Simulation summary

We ran r2SCAN, for the best-conducting or the mean polarisation on MnP-type platinum monogermanide (remark: above a zero of ε1 at 1.44 eV that is too damped to count) and found that its E_pl of the lowest plasmon mode (best-conducting or average polarization) is 18.15 eV.

We ran r²SCAN on the (001) surface of SrMg3GeN4 (Cm, No. 8) (remark: may be polar) and found that its E_surf is 1.39 J/m2.

When CaMg2Ga2N4 (Cm) is calculated with r2SCANh, the static dielectric constant is 15.8.

When the (001) surface of anti-K2NiF4-type Ca4Bi2O is calculated with r2SCAN+rVV10, the ionization potential (IP) is 3.75 eV.

We ran HSE on NdAg3Te3 (R-3, No. 148) and found that its birefringence at 193 nm from the HSE06 band structure is 0.072 and its real part of the complex refractive index at 193 nm from HSE06 bands is 1.60.

We ran r²SCAN on KYGeS4 (P21, No. 4) and found that its average volume per atom is 25.6 Å³/atom.

We ran AMSET without the carriers' screening of phonons (r2SCAN's bands fitted to HSE06's, with spin-orbit coupling) on lanthanum tantalate (Cmc21, No. 36) and found that its POP share of the total hole scattering rate at 600 K (pure crystal) is 92 %, its p-type power factor anisotropy at 600 K (AMSET, best-axis peak over worst-axis value at the same doping) is 4.4, its (S²σ)_max for hole doping along the highest-PF axis (AMSET, T = 600 K) is 5.6 μW/(cm K²), its electrical conductivity σ computed with AMSET for 10¹⁹ cm⁻³ hole doping at 600 K is 1 S/cm and its hole mobility at p = 10¹⁹ cm⁻³ and 600 K (AMSET) is 1 cm²/Vs.

We ran HSE on In3AsSe3 (Cm, No. 8) and found that its calculated smallest direct gap is 0.93 eV.

When Sr6Y2Al4O15 (C2, No. 5) is calculated with r2SCAN+rVV10, the mass per unit volume is 4.55 g/cm3, the energy relative to competing phases is -12 meV per atom and the cohesive energy (E_coh) is 6.29 eV atom⁻¹.

We ran Boltzmann equation in r2SCAN+rVV10, with Pb's mass set to 127.6 on Y2PbTe (I41/amd) (temperature: 300, mass of: Pb, mass: 127.6) (remark: without scattering by electrons; metallic, and in good metals electrons carry most of the heat; the lattice part leaves out scattering by electrons, so may be too high) and found that its average lattice thermal conductivity at room temperature (BTE, r2SCAN) with the atomic mass of one element changed is 20.12 W m-1 K-1, its phonon thermal conductivity κ_ph in the highest-κ direction at room temperature, from the Boltzmann equation with r2SCAN and a modified mass for one element is 23.27 W m-1 K-1, its r2SCAN BTE phonon thermal conductivity κ_ph in the direction of poorest heat conduction at room temperature, with one element assigned a different mass is 13.82 W m-1 K-1, its r2SCAN-BTE phonon thermal conductivity anisotropy factor (highest/lowest direction) at room temperature after changing the atomic mass of one element is 1.68, its direction-averaged κ_L at room temperature without isotope scattering (r2SCAN phonon BTE, modified atomic mass for one element) is 20.61 W m-1 K-1 and its κ_ph,a (300 K, r2SCAN BTE, modified mass for one atomic species) is 23.27 W m-1 K-1.

When Sr2GeS4 (P21/m) is calculated with r²SCAN, the net magnetic moment μ is 0.00 μB per atom.

We ran HSE on Al2Si2O7 (C2/c, No. 15) and found that its calculated E_gap is 7.20 eV.

We ran r²SCAN on MoAlSi (P3212, No. 153) and found that its phonon-limited resistivity at room temperature along the most conductive direction (r2SCAN, with any spin-orbit correction) is 28.45 micro-ohm cm.

When Cu3MgFe2O8 (C2/m, No. 12) (temperature: 300) is calculated with HSE (remark: without scattering by spins), the κ_L along the highest-κ_L direction (BTE, HSE06, 300 K) is 27.49 W m-1 K-1, the isotopically pure mean κ_L at room temperature (HSE06, BTE) is 25.14 W m-1 K-1, the 300 K lattice thermal conductivity (LTC) along a from the Peierls–Boltzmann equation using HSE06 is 22.21 W m-1 K-1, the b-axis lattice thermal conductivity at room temperature (HSE06, phonon BTE) is 27.49 W m-1 K-1 and the BTE-predicted c-direction phonon thermal conductivity κ_ph at room temperature in HSE06 is 24.65 W m-1 K-1.

When Fe3Ga2 (R-3m) is calculated with r2SCAN+DMFT at 600 K with a fixed double counting, paramagnetic, with an assumed rate for phonons, the ρ (paramagnetic, DMFT, T = 600 K) is 158 micro-ohm cm.

When GeTeS (P21/c, No. 14) is calculated with r2SCAN+D4, the modulus of rigidity (G) is 11 GPa and the elastic modulus (E) is 26 GPa.

When ZrRh2Au (P4/mmm, No. 123) is calculated with r²SCAN, the K_0 is 210 GPa.

When tungsten trioxide (Pbcm, No. 57) is calculated with HSE, the formation energy from the elements is -2.12 eV atom⁻¹. In the lab, WO3 (P21/c) shows a formation enthalpy of -201.45 kcal/mol (298 K, yellow form).

When Mn2InW3Se8 (Cm) is calculated with derived from Berry phases for the Born charges (r2SCAN+U), the average Born effective charge of In is 3.41 e.

When the (100) surface of Ti3GeO8 (Cmmm, No. 65) is calculated with r²SCAN, the ionization potential (IP) is 7.81 eV.

We ran r²SCAN on TmMn2 (P63/mmc) and found that its modulus of rigidity (G) is 46 GPa and its elastic modulus (E) is 109 GPa.

We ran r2SCAN+rVV10, without spin-orbit coupling, over all directions on CaRh2O4 (Pnma, No. 62) and found that its electron band mass is 1.12 m_0.

When Ba3SrLu2Bi2O12 (P-4m2, No. 115) is calculated with r²SCAN, the net magnetic moment μ is 0.00 μB per atom.

We ran r2SCAN with the coupling to phonons on Y4ThN5 (I4/m, No. 87) and found that its electronic heat capacity coefficient γ_el (r2SCAN functional) is 4.56 mJ/(mol K²).

We ran r²SCAN on Li3Ni4TiO8 (C2/m, No. 12) and found that its width of the spectral range with hyperbolic behavior is 0.09 eV, its chroma is 10, its L* value is 52, its a* (CIE 1976 L*a*b*) is -2, its b* component in CIE L*a*b* color space is -9 and its smallest principal plasma frequency ħω_p is 0.76 eV.

When chalcopyrite BeSiAs2 is calculated with HSE06, on the structure from r2SCAN+rVV10, the HSE06 electronic dielectric constant is 9.29.

When Tl2VF5 (P4/mmm, No. 123) is calculated with r²SCAN, the average volume per atom is 19.0 Å³/atom.

When Na5GaGe2 (P21/m, No. 11) is calculated with r²SCAN, the ε_elec from r2SCAN is 11.88.

We ran perturbation theory (r2SCAN) on Sc2TeS2 (Immm, No. 71) and found that its high-frequency dielectric constant used as input to AMSET is 8.9.

We ran r²SCAN on Mn2FeGe3 (Cmmm, No. 65) and found that its net magnetic moment μ is 1.03 μB per atom.

We ran r²SCAN on warwickite-type MgGaO(BO3) and found that its average volume per atom is 9.4 Å³/atom.

When monoclinic perovskite bismuth scandate (temperature: 300, mass of: Bi, mass: 88.9) is calculated with Boltzmann equation in r2SCAN, with Bi's mass set to 88.9, the average lattice thermal conductivity at room temperature (BTE, r2SCAN) with the atomic mass of one element changed is 3.01 W m-1 K-1, the phonon thermal conductivity κ_ph in the highest-κ direction at room temperature, from the Boltzmann equation with r2SCAN and a modified mass for one element is 3.44 W m-1 K-1, the r2SCAN BTE phonon thermal conductivity κ_ph in the direction of poorest heat conduction at room temperature, with one element assigned a different mass is 2.78 W m-1 K-1, the r2SCAN-BTE phonon thermal conductivity anisotropy factor (highest/lowest direction) at room temperature after changing the atomic mass of one element is 1.24, the direction-averaged κ_L at room temperature without isotope scattering (r2SCAN phonon BTE, modified atomic mass for one element) is 3.01 W m-1 K-1 and the mean phonon Γ/ω at room temperature (r2SCAN BTE, atomic mass of one species altered) is 2.96 %.